First-principles data

Ru36Al54C10 in amorphous form (from a melt-quench simulation) was studied in LDA on PBEsol geometries (remark: some light atoms bonded to each other; not fully relaxed; a learned potential made the glass), where its electronic DOS N(ε_F) per atom equals 0.35 states/(eV atom).
Within PBEsol, random substitution of aluminum by silicon in RuAl (#221) (Al-site fraction 50%, overall site fraction 25.0/100) is found to have a g(E_F), electronic density of states per atom at the Fermi level of 0.44 states/(eV atom).
A freestanding 0.44-nm-thick (100)-oriented thin film of TaN (#225) (2-layer slab) was studied in RPBE on rescaled r2SCAN geometries, where its g(E_F), electronic density of states per atom at the Fermi level equals 0.568 states/(eV atom).
Within r2SCAN on PBEsol geometries, random substitution of aluminum by scandium in Sc2Al (#194) (Al-site fraction 18%, overall site fraction 5.9/100) is found to have a g(E_F), electronic density of states per atom at the Fermi level of 1.1 states/(eV atom).
A free-standing 0.8 nm diameter [110] nanowire of Al2Sc (Fd-3m) (15 atoms per repeat, as Al10Sc5) was studied in PBEsol on rescaled r2SCAN geometries, where its g(E_F), electronic density of states per atom at the Fermi level equals 0.775 states/(eV atom).
Random substitution of aluminum by zinc in NiAl (#221) (Al-site fraction 12%, overall site fraction 6.1/100) was studied in LDA on PBEsol geometries, where its g(E_F), electronic density of states per atom at the Fermi level equals 0.42 states/(eV atom).
Within LDA on PBEsol geometries, randomly distributed substitutional V on Mo sites in Mo (#229) (concentration of 6.0 per 100 host sites) is found to have a g(E_F), electronic density of states per atom at the Fermi level of 0.53 states/(eV atom).
Random substitution of ruthenium by bromine in Ru (#194) (concentration of 3.1 per 100 host sites) was studied in LDA on PBEsol geometries, where its g(E_F), electronic density of states per atom at the Fermi level equals 0.82 states/(eV atom).
Random substitution of tungsten by indium in W (#229) (concentration of 3.0 per 100 host sites) was studied in PBEsol, where its g(E_F), electronic density of states per atom at the Fermi level equals 0.43 states/(eV atom).
Random substitution of nickel by cobalt in NiSi (#62) (Ni-site fraction 6%, overall site fraction 3.1/100) was studied in PBEsol, where its g(E_F), electronic density of states per atom at the Fermi level equals 0.27 states/(eV atom).
Within r2SCAN on PBEsol geometries, randomly placed Pd atoms on Al sites in Al3Sc (Pm-3m) (12.0 per 100 lattice sites, or 16% of the Al sites) is found to have a g(E_F), electronic density of states per atom at the Fermi level of 0.39 states/(eV atom).
Within r2SCAN, a freestanding 1.86-nm-thick (100)-oriented thin film of ScAl (#221) (atomic layers: 11, termination: Al on both faces) is found to have a g(E_F), electronic density of states per atom at the Fermi level of 0.383 states/(eV atom).
A freestanding 0.73-nm-thick (100)-oriented thin film of PtAl (#198) (6 atomic layers, both surfaces ending in Al/Pt, truncated 0.92 Å above the next Al/Pt layer, ordered top-side F adsorbate layer, 4.2 × 10¹⁴ atoms/cm²) was studied in PBEsol on rescaled r2SCAN geometries, where its density of states at the Fermi energy per conductor atom equals 0.259 states/(eV atom).
A freestanding 1.25-nm-thick (110)-oriented thin film of OsSi (#221) (6-layer slab) was studied in PBEsol + non-self-consistent spin-orbit coupling on rescaled r2SCAN geometries, where its g(E_F), electronic density of states per atom at the Fermi level equals 0.379 states/(eV atom).
A free-standing 0.44 nm diameter [110] nanowire of Mo3Al (Pm-3n) (7 atoms per repeat, as Al2Mo5) was studied in r2SCAN (remark: magnetic here, unlike the bulk, perhaps spuriously; functionals differ widely on its moments), where its broadened density of states at the Fermi level (E_F in the band gap) equals 0.0487 states/(eV atom).
A freestanding 1.09-nm-thick (112)-oriented thin film of NbP (#109) (thickness: 10 atomic layers, termination: asymmetric (Nb on top), adsorbate: N (ordered, top side only), coverage: 3.4 atoms/nm²) was studied in RPBE on rescaled r2SCAN geometries (remark: functionals differ widely on its moments), where its density of states at the Fermi energy per conductor atom equals 0.435 states/(eV atom).
A freestanding 0.81-nm-diameter nanowire oriented along the [100] direction of IrSi (#62) (20 atoms/cell, cell formula Ir10Si10) was studied in PBEsol + non-self-consistent spin-orbit coupling on rescaled r2SCAN geometries (remark: partly reconstructed from the ideal cut), where its g(E_F), electronic density of states per atom at the Fermi level equals 0.341 states/(eV atom).
Within r2SCAN on PBEsol geometries, random substitution of aluminum by antimony in CuAl2 (#140) (Al-site fraction 18%, overall site fraction 11.9/100) (remark: not fully relaxed) is found to have a g(E_F), electronic density of states per atom at the Fermi level of 0.26 states/(eV atom).
Within RPBE on rescaled r2SCAN geometries, a freestanding 0.79-nm-thick (10-10)-oriented thin film of NbSi2 (#180) (11 atomic planes, both surfaces truncated at the Si plane 0.66 Å above the next Si plane) is found to have a g(E_F), electronic density of states per atom at the Fermi level of 0.495 states/(eV atom).
Random substitution of zirconium by silicon in Zr2Si (#140) (Zr-site fraction 9%, overall site fraction 6.2/100) was studied in PBEsol, where its g(E_F), electronic density of states per atom at the Fermi level equals 0.52 states/(eV atom).
Within PBEsol on rescaled r2SCAN geometries, a freestanding 0.98-nm-thick (0001)-oriented thin film of Ta2N (#164) (6 atomic layers, Ta termination top and bottom, bulk-truncated d_12(Ta–N) = 1.26 Å) is found to have a g(E_F), electronic density of states per atom at the Fermi level of 0.504 states/(eV atom).
Site-exchange disorder in MoSi2 (#139) (S = 0.76, where S = 1 is full order and S = 0 a random alloy, magnetic moments started ferromagnetic) was studied in r2SCAN on PBEsol geometries (remark: run without spin, though such a defect may be magnetic; this functional tends to overestimate metals' moments; relaxed without spin), where its g(E_F), electronic density of states per atom at the Fermi level equals 0.26 states/(eV atom) and its excess energy per atom over the defect-free crystal equals 0.310 eV per atom.
Random substitution of aluminum by silicon in IrAl (#221) (Al-site fraction 24%, overall site fraction 11.8/100) was studied in r2SCAN on PBEsol geometries (remark: a cell changed shape, which a film might not allow), where its g(E_F), electronic density of states per atom at the Fermi level equals 0.22 states/(eV atom).
Within r2SCAN on rescaled PBEsol geometries, a freestanding 1.13-nm-thick (111)-oriented thin film of Pt (#225) (5 layers of atoms, upper face decorated with ordered oxygen adatoms at an areal density of 7.5 nm⁻²) is found to have a density of states at the Fermi energy per conductor atom of 1.59 states/(eV atom).